DFT results

| Crystal | Space group | Case | Functional | Remark | Result |
|---|---|---|---|---|---|
| HfO2 | Pca21 | C on O's site next to Y on Hf's site, charge 0, spin 1/2, on the O site with 4 Hf at a mean 2.18 Å, about C1 symmetry, nucleus: O with 3 Hf at 2.04 to 2.14 Å, 2.68 Å from the atom with the most spin | PBEsol on HSE06 geometries | the electron may be partly the host's own | ¹⁷O isotropic hyperfine coupling constant -9.15 MHz; ¹⁷O anisotropic hfi parameter (A∥ − a)/2 -6.00 MHz; ¹⁷O quadrupole coupling constant 1.22 MHz; local spin population from Voronoi analysis 0.043 electrons |
| monoclinic zirconium oxide | P21/c, no. 14 | molybdenum dopant on a zirconium site, charge 0, spin 1, about C1 symmetry, nucleus: O with 1 Mo at 2.02 Å and 2 Zr at 2.07 to 2.17 Å, 2.02 Å from the atom with the most spin | r2SCAN on HSE06 geometries | in a test radical the isotropic part was over 25% off the all-electron value | ¹⁷O isotropic hyperfine coupling constant -3.99 MHz; ¹⁷O anisotropic hfi parameter (A∥ − a)/2 -2.34 MHz |
| θ-Al2O3 | C2/m | Mg on Al's site next to Mg on Al's site, charge +1, spin 3/2, on the Al site with 4 O at a mean 1.77 Å and the Al site with 6 O at a mean 1.93 Å, about C1 symmetry, nucleus: O with 3 Al at 1.79 to 1.97 Å, 4.74 Å from the atom with the most spin | HSE06 | - | ¹⁷O isotropic hyperfine coupling constant -18.6 MHz; ¹⁷O anisotropic hfi parameter (A∥ − a)/2 -16.6 MHz; ¹⁷O quadrupole coupling constant -2.29 MHz; nuclear quadrupole coupling asymmetry η 0.32; local spin population from Voronoi analysis 0.293 electrons; atomic s spin population ρ_s (PAW sphere) 0.009 electrons |